InGaZnO4 in the amorphous phase, Zn atom (bonded to 4 O; 3.32 Å from the defect) at an O vacancy with one H 4.0 Å away (charge -1; as H on metal; the missing O was bonded to 1 In, 1 Ga and 1 Zn; the metals nearest to the vacant site are Ga at 1.4 Å, In at 1.7 Å, Zn at 2.2 Å, Zn at 3.3 Å and In at 3.5 Å); r²SCAN (remark: such values missed their lab check; a learned potential made the glass; metals trap two of the electrons, and in HSE06 such forms are almost never as stable as charge +1; the sign means little, as η is near 1); ⁶⁷Zn NQCC (C_Q) -15.7 MHz; η_Q 0.94
amorphous Ga-Zn oxide (Ga:Zn = 1:2), Zn atom (bonded to 4 O at 1.90 to 2.06 Å), defect-free, quenched sample 5; HSE06 on r2SCAN geometries (remark: such values missed their lab check; a learned potential made the glass); ⁶⁷Zn NQCC (C_Q) 17.7 MHz
In-Ga-Zn oxide (amorphous, 1:4:1 metal atomic ratio), Zn atom (bonded to 4 O at 1.93 to 2.00 Å), defect-free, melt-quenched sample 4; r²SCAN (remark: such values missed their lab check; a learned potential made the glass); ⁶⁷Zn NQCC (C_Q) -19.0 MHz; η_Q 0.26
In-Ga-Zn oxide (amorphous, 3:1:2 metal atomic ratio), Zn atom (bonded to 5 O; 3.49 Å from the defect) at an O vacancy (charge 0; the missing O was bonded to 3 In; nearest metals In at 1.9 Å, In at 1.9 Å, In at 2.3 Å, Zn at 3.5 Å and Zn at 3.5 Å); HSE06 on r2SCAN geometries (remark: such values missed their lab check; a learned potential made the glass; the sign means little, as η is near 1); ⁶⁷Zn NQCC (C_Q) 7.0 MHz